AlN, C_Al defect, charge -2, spin 1/2, about Cs symmetry, nucleus: Al with 4 N at 1.83 to 1.91 Å, 4.39 Å from the atom with the most spin; r²SCAN on HSE06 geometries (remark: this charge is never the stable one); ²⁷Al quadrupolar coupling constant: 3.35 MHz; local spin population from Voronoi analysis: 0.003 electrons
θ-Al2O3, F_O defect, charge 0, spin 1/2, on the O site with 3 Al at a mean 1.79 Å, about Cs symmetry, nucleus: Al with 3 O at 1.75 to 1.81 Å and 1 F at 1.97 Å, with the most spin, mean of 2 alike; DD-PBE0 on HSE06 geometries (remark: this charge is never the stable one); ²⁷Al quadrupolar coupling constant: 16.9 MHz; local spin population from Voronoi analysis: 0.290 electrons